Computed values

Compound  Symmetry  Theory  B (hydrostatic compression) [GPa]
Sr₄Ti₃Nb₂O₁₅  R3̄m  r²SCAN, under hydrostatic pressure  194
orthorhombic Bi₂SiO₅  Cmc2₁  r²SCAN, under hydrostatic pressure  75
Ca₂Ge₇O₁₆  P4̄b2  r²SCAN, under hydrostatic pressure  124